Simulation summary

When Pt3Sn2Bi in Cmcm is calculated with r2SCAN, the electrons per atom (filled shells, Bi 6s) is 1.8, the band centre from the Fermi level (filled shells, Bi 6s) is -11.27 eV, the electrons per atom (filled shells, Bi 6p) is 3.0 and the band centre from the Fermi level (filled shells, Bi 6p) is -3.89 eV.
We ran r2SCAN+U on the lanthanum tungsten oxide LaW9O28 in #183 and found that its electrons per atom (filled shells, La 5d) is 1.2, its band centre from the Fermi level (filled shells, La 5d) is -4.10 eV, its electrons per atom (filled shells, La 4f) is 0.4, its band centre from the Fermi level (filled shells, La 4f) is -2.29 eV, its electrons per atom (filled shells, W 5d) is 3.0 and its band centre from the Fermi level (filled shells, W 5d) is -6.82 eV.
We ran r2SCAN on YNiAl4 intermetallic in #51 and found that its electrons per atom (filled shells, Y 4d) is 2.4, its band centre from the Fermi level (filled shells, Y 4d) is -2.54 eV, its electrons per atom (filled shells, Ni 3d) is 8.9, its band centre from the Fermi level (filled shells, Ni 3d) is -3.03 eV, its electrons per atom (filled shells, Al 3p) is 2.2 and its band centre from the Fermi level (filled shells, Al 3p) is -3.97 eV.
We ran r2SCAN on LaYAl3 intermetallic in #63 and found that its electrons per atom (filled shells, La 5d) is 2.1, its band centre from the Fermi level (filled shells, La 5d) is -1.47 eV, its electrons per atom (filled shells, La 4f) is 0.1, its band centre from the Fermi level (filled shells, La 4f) is -1.26 eV, its electrons per atom (filled shells, Y 4d) is 1.9 and its band centre from the Fermi level (filled shells, Y 4d) is -1.31 eV.
When La3Pd3Ga8 in Immm is calculated with r2SCAN, the electrons per atom (filled shells, Ga 4s) is 1.0, the band centre from the Fermi level (filled shells, Ga 4s) is -6.63 eV, the electrons per atom (filled shells, Ga 4p) is 2.1 and the band centre from the Fermi level (filled shells, Ga 4p) is -2.96 eV.
We ran r2SCAN on YRh2Sn intermetallic in #139 and found that its electrons per atom (filled shells, Y 4d) is 2.2, its band centre from the Fermi level (filled shells, Y 4d) is -3.10 eV, its electrons per atom (filled shells, Rh 4d) is 8.4, its band centre from the Fermi level (filled shells, Rh 4d) is -2.63 eV, its electrons per atom (filled shells, Sn 5s) is 1.3 and its band centre from the Fermi level (filled shells, Sn 5s) is -8.46 eV.
When Sc4Rh2CuZn intermetallic in #166 is calculated with r2SCAN, the electrons per atom (filled shells, Zn 3d) is 9.9 and the band centre from the Fermi level (filled shells, Zn 3d) is -7.46 eV.
When Mg3Pd2Ga4 intermetallic in #12 is calculated with r2SCAN, the electrons per atom (filled shells, Pd 4d) is 9.4, the band centre from the Fermi level (filled shells, Pd 4d) is -3.83 eV, the electrons per atom (filled shells, Ga 4s) is 1.3, the band centre from the Fermi level (filled shells, Ga 4s) is -6.71 eV, the electrons per atom (filled shells, Ga 4p) is 2.6 and the band centre from the Fermi level (filled shells, Ga 4p) is -3.40 eV.
When Sn6P2Se3S in C2/m is calculated with r2SCAN+rVV10, the electrons per atom (filled shells, Sn 5s) is 1.8, the band centre from the Fermi level (filled shells, Sn 5s) is -6.16 eV, the electrons per atom (filled shells, Sn 5p) is 1.9, the electrons per atom (filled shells, P 3p) is 3.7, the band centre from the Fermi level (filled shells, P 3p) is -3.41 eV and the electrons per atom (filled shells, Se 4p) is 4.5.
When BaCa2Ag in Cmcm is calculated with r2SCAN, the electrons per atom (filled shells, Ba 5p) is 6.0, the band centre from the Fermi level (filled shells, Ba 5p) is -14.44 eV, the electrons per atom (filled shells, Ag 4d) is 9.9 and the band centre from the Fermi level (filled shells, Ag 4d) is -4.98 eV.
We ran r2SCAN on the yttrium titanium ruthenium silicide Y2TiRuSi2 in #115 and found that its electrons per atom (filled shells, Si 3p) is 3.1 and its band centre from the Fermi level (filled shells, Si 3p) is -2.74 eV.
When the copper gallium germanide Cu12GaGe3 in #123 is calculated with r2SCAN, the electrons per atom (filled shells, Cu 3d) is 9.7, the band centre from the Fermi level (filled shells, Cu 3d) is -3.43 eV, the electrons per atom (filled shells, Ga 4s) is 1.4, the band centre from the Fermi level (filled shells, Ga 4s) is -7.27 eV, the electrons per atom (filled shells, Ga 4p) is 2.8 and the band centre from the Fermi level (filled shells, Ga 4p) is -4.15 eV.
We ran r2SCAN on La2Pd3AuGa4 intermetallic in #115 and found that its electrons per atom (filled shells, Au 5d) is 9.5, its band centre from the Fermi level (filled shells, Au 5d) is -5.14 eV, its electrons per atom (filled shells, Ga 4s) is 1.2, its band centre from the Fermi level (filled shells, Ga 4s) is -6.51 eV, its electrons per atom (filled shells, Ga 4p) is 2.1 and its band centre from the Fermi level (filled shells, Ga 4p) is -2.68 eV.
When C6H6LiNO4 in #14 is calculated with r2SCAN+rVV10, the electrons per atom (filled shells, H 1s) is 0.6 and the band centre from the valence band top (filled shells, H 1s) is -6.32 eV.
We ran r2SCAN on La2PtZnIn intermetallic in #11 and found that its electrons per atom (filled shells, La 5d) is 2.2, its band centre from the Fermi level (filled shells, La 5d) is -2.21 eV, its electrons per atom (filled shells, La 4f) is 0.2, its band centre from the Fermi level (filled shells, La 4f) is -1.85 eV, its electrons per atom (filled shells, Pt 5d) is 8.9 and its band centre from the Fermi level (filled shells, Pt 5d) is -3.45 eV.
When Sc4Co3Pt intermetallic in #47 is calculated with r2SCAN, the electrons per atom (filled shells, Sc 3d) is 2.0, the band centre from the Fermi level (filled shells, Sc 3d) is -1.93 eV, the electrons per atom (filled shells, Co 3d) is 7.9, the band centre from the Fermi level (filled shells, Co 3d) is -1.74 eV, the electrons per atom (filled shells, Pt 5d) is 9.0 and the band centre from the Fermi level (filled shells, Pt 5d) is -3.92 eV.
When La5Sn13 intermetallic in #71 is calculated with r2SCAN, the electrons per atom (filled shells, Sn 5p) is 2.5 and the band centre from the Fermi level (filled shells, Sn 5p) is -2.26 eV.
We ran r2SCAN on Na2Cu2TeSe in #187 and found that its electrons per atom (filled shells, Cu 3d) is 9.8, its band centre from the valence band top (filled shells, Cu 3d) is -2.78 eV, its electrons per atom (filled shells, Te 5s) is 1.8, its band centre from the valence band top (filled shells, Te 5s) is -12.11 eV, its electrons per atom (filled shells, Te 5p) is 5.0 and its band centre from the valence band top (filled shells, Te 5p) is -3.58 eV.
When the scandium zinc sulfide Sc2ZnS in #63 is calculated with r2SCAN, the electrons per atom (filled shells, Sc 3d) is 2.0, the band centre from the Fermi level (filled shells, Sc 3d) is -2.22 eV, the electrons per atom (filled shells, Zn 3d) is 9.9, the band centre from the Fermi level (filled shells, Zn 3d) is -7.34 eV, the electrons per atom (filled shells, S 3p) is 4.8 and the band centre from the Fermi level (filled shells, S 3p) is -5.32 eV.
We ran r2SCAN+U on zinc-blende CoO in F-43m and found that its electrons per atom (filled shells, Co 3d) is 7.2, its band centre from the valence band top (filled shells, Co 3d) is -2.77 eV, its electrons per atom (filled shells, O 2p) is 5.3 and its band centre from the valence band top (filled shells, O 2p) is -3.80 eV.
We ran r2SCAN on nickel(III) sulfide in #148 and found that its electrons per atom (filled shells, Ni 3d) is 8.5, its band centre from the Fermi level (filled shells, Ni 3d) is -2.89 eV, its electrons per atom (filled shells, S 3p) is 4.5 and its band centre from the Fermi level (filled shells, S 3p) is -4.02 eV.
We ran r2SCAN on Cu6Au2Zn3 intermetallic in #2 and found that its electrons per atom (filled shells, Cu 3d) is 9.8, its band centre from the Fermi level (filled shells, Cu 3d) is -2.89 eV, its electrons per atom (filled shells, Au 5d) is 9.8, its band centre from the Fermi level (filled shells, Au 5d) is -4.86 eV, its electrons per atom (filled shells, Zn 3d) is 10 and its band centre from the Fermi level (filled shells, Zn 3d) is -7.70 eV.
When La5Ni2Ag intermetallic in #140 is calculated with r2SCAN, the electrons per atom (filled shells, Ag 4d) is 9.7 and the band centre from the Fermi level (filled shells, Ag 4d) is -5.00 eV.
We ran r2SCAN on Ca2MgAl intermetallic in #123 and found that its electrons per atom (filled shells, Al 3p) is 3.3 and its band centre from the Fermi level (filled shells, Al 3p) is -1.13 eV.